Calculated properties

triclinic SmCuW$_{2}$O$_{8}$ (space group P-1) was studied in r2SCAN, where its elastic constant (C24) equals 8.7 GPa, its elastic constant (C25) equals 2.4 GPa, its elastic constant (C26) equals 3.8 GPa, its elastic constant (C34) equals 2.6 GPa, its elastic constant (C35) equals -0.5 GPa and its elastic constant (C36) equals 16.7 GPa. Within r2SCAN, orthorhombic Sc$_{3}$SiN (space group Cmcm) is found to have a field gradient Vzz (Si) of 4.36 ×10²¹ V/m², a field gradient's asymmetry (Si) of 0.25, a field gradient Vzz (N) of 0.58 ×10²¹ V/m², a field gradient's asymmetry (N) of 0.93, a quadrupole coupling size (N) of 0.286 MHz and a highest NQR line (N) of 0.281 MHz.